Formula  System  Functional  Remark  Result
homogeneous gas-phase abstraction Al(CH3CH(CH3)O)(CH3)2 + O ⟶ Al(CH3C(CH3)O)(CH3)2 + OH  -  r²SCAN-D4//ωB97X-D3(BJ)  -  ΔrH(298 K) -72.0 kJ/mol
the gas-phase ligand exchange HfF4 + SiH2I2 → HfF3I + SiH2FI  -  ωB97M-V//ωB97X-D3(BJ)  not checked against measurements  ΔrH(298 K) -16.6 kJ/mol; reaction Gibbs free energy (T = 100 °C, p = 1 bar) -22.5 kJ/mol; reaction Gibbs free energy (T = 200 °C, p = 1 bar) -24.0 kJ/mol; reaction Gibbs free energy (T = 300 °C, p = 1 bar) -25.4 kJ/mol; reaction Gibbs free energy (T = 400 °C, p = 1 bar) -26.7 kJ/mol
bimolecular gas-phase abstraction step Br + Ta(CH3)3Cl2 → Ta(CH2)(CH3)2Cl2 + HBr  -  ωB97M-V//ωB97X-D3(BJ)  this method missed its lab check on transition metals' reaction enthalpies  ΔrH(298 K) 48.7 kJ/mol; reaction Gibbs free energy (T = 100 °C, p = 1 bar) 33.5 kJ/mol; reaction Gibbs free energy (T = 200 °C, p = 1 bar) 29.2 kJ/mol; reaction Gibbs free energy (T = 300 °C, p = 1 bar) 24.8 kJ/mol; reaction Gibbs free energy (T = 400 °C, p = 1 bar) 20.3 kJ/mol
the gas-phase ligand exchange WH2(CH3)4 + SiH4 → WH3(CH3)3 + SiH3CH3  -  r²SCAN-D4//ωB97X-D3(BJ)  not checked against measurements  ΔrH(298 K) -55.7 kJ/mol
the gas-phase reaction MoCl5 + SiH3OH → Mo(OSiH3)Cl4 + HCl  second reactant: a molecular model of a lone silanol, in its smallest model; surface modeled: silica  r²SCAN-D4//ωB97X-D3(BJ)  not checked against measurements  ΔrH(298 K) -31.7 kJ/mol
gas-phase reaction Ru(acac)2(CO) + cyclo[NHSiH2NHSiH2] → RuH(cyclo[NSiH2NHSiH2])(acac)2(CO)  second reactant: a molecular model of a silazane ring of two Si; surface modeled: silicon nitride; acac: acetylacetonate  PBE0-D3(BJ)//ωB97X-D3(BJ)  not checked against measurements; the pair has a much lower bound form, so the molecule may stay on the site instead; the product's new H bridges the metal and a ligand's carbon; a structure keeps a stray imaginary mode; a species has a lower, rearranged form; the path may end in a higher isomer of the product  ΔrH(298 K) 80.3 kJ/mol
the gas-phase silylation Sc(acac)3 + SiH4 → Sc(SiH3)(acac)2 + Hacac  Hacac: acetylacetone (enol), acac: acetylacetonate  r²SCAN-D4//ωB97X-D3(BJ)  not checked against measurements  ΔrH(298 K) 241.8 kJ/mol
gas-phase ligand-exchange reaction Ta(CH3)2F3 + Al(CH3)3 → Ta(CH3)3F2 + Al(CH3)2F  -  CCSD(T)//ωB97X-D3(BJ)  not checked against measurements  ΔrH(298 K) -19.1 kJ/mol
gas-phase ligand-exchange reaction Al(CH3)2Cl + TiCl4 → Al(CH3)Cl2 + Ti(CH3)Cl3  -  ωB97M-V//ωB97X-D3(BJ)  not checked against measurements  ΔrH(298 K) -8.2 kJ/mol; reaction Gibbs free energy (T = 100 °C, p = 1 bar) -12.0 kJ/mol; reaction Gibbs free energy (T = 200 °C, p = 1 bar) -13.5 kJ/mol; reaction Gibbs free energy (T = 300 °C, p = 1 bar) -15.0 kJ/mol; reaction Gibbs free energy (T = 400 °C, p = 1 bar) -16.7 kJ/mol
bimolecular gas-phase abstraction step Cl + Ga(C2H5)3 → Ga(C2H4)(C2H5)2 + HCl  -  ωB97M-V//ωB97X-D3(BJ)  -  ΔrH(298 K) -59.1 kJ/mol; reaction Gibbs free energy (T = 100 °C, p = 1 bar) -66.9 kJ/mol; reaction Gibbs free energy (T = 200 °C, p = 1 bar) -69.7 kJ/mol; reaction Gibbs free energy (T = 300 °C, p = 1 bar) -72.8 kJ/mol; reaction Gibbs free energy (T = 400 °C, p = 1 bar) -75.9 kJ/mol
gas-phase reaction CH2CNCCH → CHCNC + CH2  -  CCSD(T)//PBE0-D3(BJ)  not checked against measurements  ΔrH(298 K) 387.1 kJ/mol
gas-phase ligand-exchange reaction ScHBr2 + BH3 → ScH2Br + BH2Br  -  PW6B95-D3(BJ)//ωB97X-D3(BJ)  not checked against measurements  ΔrH(298 K) 139.2 kJ/mol
reaction of Hf(OH)3Cl with H2O to form Hf(OH)4 and HCl in the gas phase  -  ωB97M-V//ωB97X-D3(BJ)  this method missed its lab check on transition metals' reaction enthalpies  ΔrH(298 K) 37.9 kJ/mol; reaction Gibbs free energy (T = 100 °C, p = 1 bar) 34.7 kJ/mol; reaction Gibbs free energy (T = 200 °C, p = 1 bar) 34.0 kJ/mol; reaction Gibbs free energy (T = 300 °C, p = 1 bar) 33.3 kJ/mol; reaction Gibbs free energy (T = 400 °C, p = 1 bar) 32.4 kJ/mol
Ti(CH3)Cl3 + SiH3N(CH3)2 → Ti(N(CH3)2)Cl3 + SiH3CH3 (ligand exchange, gas phase)  -  PW6B95-D3(BJ)//ωB97X-D3(BJ)  not checked against measurements  ΔrH(298 K) -79.2 kJ/mol
the gas-phase oxidative addition NbHCp2 + CH3OH → NbH2(CH3O)Cp2  -  PBE0-D3(BJ)//ωB97X-D3(BJ)  the same calculation in ωB97M-V missed its lab check on transition metals' reaction enthalpies; the path may end in a higher isomer of the product  ΔrH(298 K) -85.7 kJ/mol
the gas-phase ligand exchange Sc(Me-amd)Cp2 + SiH3N(CH3)2 → Sc(N(CH3)2)Cp2 + SiH3N(C(CH3)(NCH3))(CH3)  Me-amd: N,N'-dimethylacetamidinate  PW6B95-D3(BJ)//ωB97X-D3(BJ)  not checked against measurements  ΔrH(298 K) 106.8 kJ/mol
bimolecular gas-phase abstraction step NH2 + Ga(C2H5)3 → NH3 + Ga(C2H4)(C2H5)2  -  ωB97M-V//ωB97X-D3(BJ)  -  ΔrH(298 K) -75.0 kJ/mol; reaction Gibbs free energy (T = 100 °C, p = 1 bar) -73.8 kJ/mol; reaction Gibbs free energy (T = 200 °C, p = 1 bar) -74.1 kJ/mol; reaction Gibbs free energy (T = 300 °C, p = 1 bar) -74.6 kJ/mol; reaction Gibbs free energy (T = 400 °C, p = 1 bar) -75.2 kJ/mol
reaction of BBr(OH)2 with H2O to form B(OH)3 and HBr in the gas phase  -  ωB97M-V//ωB97X-D3(BJ)  -  ΔrH(298 K) -52.6 kJ/mol; reaction Gibbs free energy (T = 100 °C, p = 1 bar) -47.6 kJ/mol; reaction Gibbs free energy (T = 200 °C, p = 1 bar) -46.2 kJ/mol; reaction Gibbs free energy (T = 300 °C, p = 1 bar) -44.8 kJ/mol; reaction Gibbs free energy (T = 400 °C, p = 1 bar) -43.4 kJ/mol
gas-phase protolysis TiCpCl3 + HCl → TiCl4 + CpH  -  CCSD(T)//ωB97X-D3(BJ)  the same calculation in ωB97M-V missed its lab check on transition metals' reaction enthalpies  ΔrH(298 K) 38.9 kJ/mol
reaction of GeH4 with HN(CH3)2 to form GeH3N(CH3)2 and H2 in the gas phase  -  PBE0-D3(BJ)//ωB97X-D3(BJ)  -  ΔrH(298 K) 14.6 kJ/mol
gas-phase ligand exchange Ni(CH2CHCH2)Cp + Al(C2H5)3 → Ni(C2H5)Cp + Al(CH2CHCH2)(C2H5)2  -  r²SCAN-D4//ωB97X-D3(BJ)  not checked against measurements  ΔrH(298 K) 90.2 kJ/mol
reaction of W(CH3)6 with HCl to form W(CH3)5Cl and CH4 in the gas phase  -  PW6B95-D3(BJ)//ωB97X-D3(BJ)  the same calculation in ωB97M-V missed its lab check on transition metals' reaction enthalpies  ΔrH(298 K) -161.4 kJ/mol
gas-phase protolysis Ta((CH3)3CN)(N(CH3)2)3 + (CH3)2NNH2 → Ta(CH3N(CH3)NH)((CH3)3CN)(N(CH3)2)2 + HN(CH3)2  -  ωB97M-V//ωB97X-D3(BJ)  this method missed its lab check on transition metals' reaction enthalpies  ΔrH(298 K) -37.6 kJ/mol; reaction Gibbs free energy (T = 100 °C, p = 1 bar) -30.6 kJ/mol; reaction Gibbs free energy (T = 200 °C, p = 1 bar) -29.0 kJ/mol; reaction Gibbs free energy (T = 300 °C, p = 1 bar) -27.6 kJ/mol; reaction Gibbs free energy (T = 400 °C, p = 1 bar) -26.2 kJ/mol
gas-phase oxidative-addition pathway from NiCl2 + HBr to NiHBrCl2  -  ωB97M-V//ωB97X-D3(BJ)  this method missed its lab check on transition metals' reaction enthalpies; spin-contaminated; a species has a lower, rearranged form  ΔrH(298 K) 181.3 kJ/mol; reaction Gibbs free energy (T = 100 °C, p = 1 bar) 226.6 kJ/mol; reaction Gibbs free energy (T = 200 °C, p = 1 bar) 238.7 kJ/mol; reaction Gibbs free energy (T = 300 °C, p = 1 bar) 250.8 kJ/mol; reaction Gibbs free energy (T = 400 °C, p = 1 bar) 262.7 kJ/mol
reaction of In(CH3O)Cl2 with CH3OH to form In(CH3O)2Cl and HCl in the gas phase  -  PW6B95-D3(BJ)//ωB97X-D3(BJ)  -  ΔrH(298 K) 86.9 kJ/mol
the gas-phase protolysis BBr3 + HN(CH3)2 → BBr2N(CH3)2 + HBr  -  PW6B95-D3(BJ)//ωB97X-D3(BJ)  -  ΔrH(298 K) -79.8 kJ/mol
the gas-phase protolysis Mo(CH2CHCH2)4 + HCl → Mo(CH2CHCH2)3Cl + CH3CHCH2  -  ωB97M-V//ωB97X-D3(BJ)  this method missed its lab check on transition metals' reaction enthalpies  ΔrH(298 K) -65.5 kJ/mol; reaction Gibbs free energy (T = 100 °C, p = 1 bar) -95.0 kJ/mol; reaction Gibbs free energy (T = 200 °C, p = 1 bar) -102.3 kJ/mol; reaction Gibbs free energy (T = 300 °C, p = 1 bar) -109.3 kJ/mol; reaction Gibbs free energy (T = 400 °C, p = 1 bar) -116.2 kJ/mol
gas-phase oxidative-addition pathway from Mo(CO)5 + H2S to MoH(SH)(CO)5  -  PW6B95-D3(BJ)//ωB97X-D3(BJ)  the same calculation in ωB97M-V missed its lab check on transition metals' reaction enthalpies; the path may end in a higher isomer of the product  ΔrH(298 K) -31.1 kJ/mol
gas-phase oxidative addition Rh(EtCp)(CO) + HF → RhH(EtCp)F(CO)  -  PBE0-D3(BJ)//ωB97X-D3(BJ)  the same calculation in ωB97M-V missed its lab check on transition metals' reaction enthalpies  ΔrH(298 K) -71.3 kJ/mol
bimolecular gas-phase abstraction step NH2 + Al(CH3)3 → NH3 + Al(CH2)(CH3)2  -  ωB97M-V//ωB97X-D3(BJ)  -  ΔrH(298 K) -36.5 kJ/mol; reaction Gibbs free energy (T = 100 °C, p = 1 bar) -39.2 kJ/mol; reaction Gibbs free energy (T = 200 °C, p = 1 bar) -40.3 kJ/mol; reaction Gibbs free energy (T = 300 °C, p = 1 bar) -41.5 kJ/mol; reaction Gibbs free energy (T = 400 °C, p = 1 bar) -42.8 kJ/mol
gas-phase ligand-exchange reaction TaHI4 + AlH3 → TaH2I3 + AlH2I  -  ωB97M-V//ωB97X-D3(BJ)  not checked against measurements  ΔrH(298 K) -22.9 kJ/mol; reaction Gibbs free energy (T = 100 °C, p = 1 bar) -32.4 kJ/mol; reaction Gibbs free energy (T = 200 °C, p = 1 bar) -35.6 kJ/mol; reaction Gibbs free energy (T = 300 °C, p = 1 bar) -38.9 kJ/mol; reaction Gibbs free energy (T = 400 °C, p = 1 bar) -42.3 kJ/mol
reaction of Hf(CH3O)I3 with CH3OH to form Hf(CH3O)2I2 and HI in the gas phase  -  ωB97M-V//ωB97X-D3(BJ)  this method missed its lab check on transition metals' reaction enthalpies  ΔrH(298 K) -12.9 kJ/mol; reaction Gibbs free energy (T = 100 °C, p = 1 bar) -11.3 kJ/mol; reaction Gibbs free energy (T = 200 °C, p = 1 bar) -10.6 kJ/mol; reaction Gibbs free energy (T = 300 °C, p = 1 bar) -10.0 kJ/mol; reaction Gibbs free energy (T = 400 °C, p = 1 bar) -9.4 kJ/mol